Calculated properties

clean NiAl(110) surface, ordered monolayer of C6H6O (R-OH → RO* + ½ H2, R = phenyl)
functional: BEEF-vdW on rev-vdW-DF2 geometries
remark: this kind of calculation missed its lab check
packing density with the lowest energy per molecule (out of 3.46 and 4.33): 4.33 molecules/nm²

uncovered β-Ga₂O₃ (010) surface, ordered monolayer of the carboxylic acid C11H5F17O2 (R-COOH → RCOO* + H*, R = 1H,1H,2H,2H-perfluorodecyl, H* on a surface anion)
functional: optB88-vdW on rev-vdW-DF2 geometries
remark: this kind of calculation missed its lab check
packing density with the lowest energy per molecule (out of 1.46 and 2.91): 1.46 molecules/nm²

bare rutile SnO2(110), ordered monolayer of the sulfonic acid C8H18O3S (R-SO3H → RSO3* + H*, R = octyl, H* on a surface anion)
functional: optB88-vdW on rev-vdW-DF2 geometries
remark: this kind of calculation missed its lab check; sensitive to the slab's thickness; at one density or more, not every molecule is bonded to the surface
packing density with the lowest energy per molecule (out of 2.33, 3.11 and 4.66): 2.33 molecules/nm²

bare Ta(110) surface, ordered monolayer of the alkyne C20H38 (R-C≡CH → RCC* + ½ H2, R = octadecyl)
functional: BEEF-vdW on rev-vdW-DF2 geometries
remark: this kind of calculation missed its lab check
packing density with the lowest energy per molecule (out of 3.72, 4.35 and 5.21): 4.35 molecules/nm²

bare TiN(100), ordered monolayer of the alcohol C10H5F17O (R-OH → RO* + ½ H2, R = 1H,1H,2H,2H-perfluorodecyl)
functional: r2SCAN+rVV10 on rev-vdW-DF2 geometries
remark: this kind of calculation missed its lab check
packing density with the lowest energy per molecule (out of 2.8, 3.2 and 3.74): 3.20 molecules/nm²

(1̄11) face of bare monoclinic ZrO₂, ordered monolayer of the phosphonic acid C7H9O3P (R-PO(OH)2 → RPO3H* + H*, R = benzyl, H* on a surface anion)
functional: optB88-vdW on rev-vdW-DF2 geometries
remark: this kind of calculation missed its lab check; at one density or more, a proton has passed between the heads, so the equation gives their average form; at one density or more, protons moved, so the layer isn't quite the equation's product
packing density with the lowest energy per molecule (out of 2.25 and 4.51): 2.25 molecules/nm²

bare Pt(111) surface, ordered monolayer of the alcohol C10H5F17O (R-OH → RO* + ½ H2, R = 1H,1H,2H,2H-perfluorodecyl)
functional: r2SCAN+rVV10 on rev-vdW-DF2 geometries
remark: this kind of calculation missed its lab check
packing density with the lowest energy per molecule (out of 2.5, 3 and 3.75): 3.75 molecules/nm²

bare Co(0001) surface, ordered monolayer of the phosphonic acid C7H9O3P (R-PO(OH)2 → RPO3H* + ½ H2, R = benzyl)
functional: BEEF-vdW on rev-vdW-DF2 geometries
remark: this kind of calculation missed its lab check
packing density with the lowest energy per molecule (out of 3.17, 3.81 and 4.76): 3.81 molecules/nm²

clean RuAl(110) surface, ordered monolayer of the phosphonic acid C12H24F3O3P (R-PO(OH)2 → RPO3H* + ½ H2, R = 12,12,12-trifluorododecyl)
functional: BEEF-vdW on rev-vdW-DF2 geometries
remark: this kind of calculation missed its lab check; r2SCAN+rVV10's magnetism here may be an artefact
packing density with the lowest energy per molecule (out of 3.19 and 3.99): 3.19 molecules/nm²

bare tetragonal SrTiO3(001), TiO2-ended, ordered monolayer of the amine C10H6F17N (R-NH2 → RNH2*, R = 1H,1H,2H,2H-perfluorodecyl)
functional: r2SCAN+rVV10 on rev-vdW-DF2 geometries
remark: this kind of calculation missed its lab check
packing density with the lowest energy per molecule (out of 1.65, 2.2 and 3.3): 1.65 molecules/nm²

bare Au(111), ordered monolayer of the carboxylic acid C12H25NO2 (R-COOH → RCOO* + ½ H2, R = 11-aminoundecyl)
functional: optB88-vdW on rev-vdW-DF2 geometries
remark: this kind of calculation missed its lab check; without the herringbone reconstruction
packing density with the lowest energy per molecule (out of 3.92, 4.58 and 5.49): 5.49 molecules/nm²

bare (11̄02) surface of α-Al₂O₃, ordered monolayer of the alcohol C12H26O (R-OH → RO* + H*, R = dodecyl, H* on a surface anion)
functional: BEEF-vdW on rev-vdW-DF2 geometries
remark: this kind of calculation missed its lab check
packing density with the lowest energy per molecule (out of 2.74 and 4.11): 4.11 molecules/nm²

clean rutile TiO₂(110) slab, ordered monolayer of the phosphonic acid C11H25O4P (R-PO(OH)2 → RPO3H* + H*, R = 11-hydroxyundecyl, H* on a surface anion)
functional: r2SCAN+rVV10 on rev-vdW-DF2 geometries
remark: this kind of calculation missed its lab check; sensitive to the slab's thickness; at one density or more, not every molecule is bonded to the surface; at one density or more, protons moved, so the layer isn't quite the equation's product
packing density with the lowest energy per molecule (out of 2.61, 3.49 and 5.23): 2.61 molecules/nm²

bare Ni(111), ordered monolayer of the thiol C10H5F17S (R-SH → RS* + ½ H2, R = 1H,1H,2H,2H-perfluorodecyl)
functional: rev-vdW-DF2
remark: this kind of calculation missed its lab check
packing density with the lowest energy per molecule (out of 2.4, 2.75 and 3.21): 3.21 molecules/nm²

bare Ru(101̄0) surface, ordered monolayer of the amine C4H11N (R-NH2 → RNH2*, R = butyl)
functional: r2SCAN+rVV10 on rev-vdW-DF2 geometries
remark: this kind of calculation missed its lab check
packing density with the lowest energy per molecule (out of 3.49 and 4.36): 3.49 molecules/nm²

bare Cu(100) surface, ordered monolayer of C6H6O (R-OH → RO* + ½ H2, R = phenyl)
functional: BEEF-vdW on rev-vdW-DF2 geometries
remark: this kind of calculation missed its lab check
packing density with the lowest energy per molecule (out of 3.94, 4.51 and 5.26): 4.51 molecules/nm²